First-principles data

Fr2Hg3I8 (Cm, no. 8) was studied in r2SCAN+rVV10, where its distance to the convex hull equals 1 meV per atom, its calculated density equals 5.86 g/cm^3 and its formation energy with SOC equals -0.781 eV per atom. Cl3CrFRb2 (Immm, no. 71) was studied in HSE06, where its computed minimum direct band gap equals 3.23 eV. CuC8H16S4I (I4) was studied in r2SCAN+rVV10, where its ⟨V_Bader⟩(Cu) equals 14.0 Å³, its ⟨V_Bader⟩(C) equals 8.8 Å³, its ⟨V_Bader⟩(H) equals 6.1 Å³, its ⟨V_Bader⟩(S) equals 22.5 Å³ and its ⟨V_Bader⟩(I) equals 46.7 Å³. Within r2SCAN, Mn2Si (Immm, no. 71) is found to have a Mn 3d PDOS at E_F (states/eV/Mn atom) of 0.54 and a Si 3p PDOS at E_F (states/eV/Si atom) of 0.13.